Computed values

Mn2Zr3Se8 in C2/m
functional: r2SCAN+rVV10
mean Bader basin volume V_Bader of Mn: 12.3 Å3
mean Bader basin volume V_Bader of Zr: 13.4 Å3
mean Bader basin volume V_Bader of Se: 31.4 Å3